{"compound": "NbZn3", "system": "(111) film, about 9 Å thick, with Cd for the outermost Zn", "method": "AM05", "mean density of states in a window of roughly ±0.2 eV centred on E_F [states/eV per atom]": 0.706}
{"compound": "SnIn", "space_group": "C2/m", "system": "(010) surface, 6.7 Å film", "method": "r²SCAN", "remark": "doubtful", "mean density of states in a window of roughly ±0.2 eV centred on E_F [states/eV per atom]": 0.437}
{"compound": "L12 PtCu3 (111) surface", "system": "10.8 Å thick film", "method": "r²SCAN", "remark": "doubtful", "mean density of states in a window of roughly ±0.2 eV centred on E_F [states/eV per atom]": 0.386}
{"compound": "O4 Ta1 V1", "space_group": "Cmmm", "method": "PBE", "mean density of states in a window of roughly ±0.2 eV centred on E_F [states/eV per atom]": 0.516, "spin polarization P close to the Fermi level [%]": 94.57, "largest local magnetic moment (spin contribution) [μB]": 1.755}
{"compound": "C1 Cr2 N1 Nb2 (110) surface", "space_group": "P4mm", "system": "4.3 Å thick film", "method": "r²SCAN", "remark": "doubtful", "mean density of states in a window of roughly ±0.2 eV centred on E_F [states/eV per atom]": 0.503}
{"compound": "4H hexagonal elemental silver (0001) surface", "system": "16.4 Å thick film", "method": "LDA", "mean density of states in a window of roughly ±0.2 eV centred on E_F [states/eV per atom]": 0.296}
{"compound": "Be2 Ca1 Ge2 (100) surface", "space_group": "P4/nmm", "system": "10.1 Å thick film", "method": "r2SCAN+D3(BJ)", "mean density of states in a window of roughly ±0.2 eV centred on E_F [states/eV per atom]": 0.337}
{"compound": "Al5 Mn2 (100) surface", "space_group": "P4/mbm", "system": "13.2 Å thick film", "method": "PBEsol", "mean density of states in a window of roughly ±0.2 eV centred on E_F [states/eV per atom]": 0.585, "spin polarization P close to the Fermi level [%]": -28.61, "largest local magnetic moment (spin contribution) [μB]": 2.817}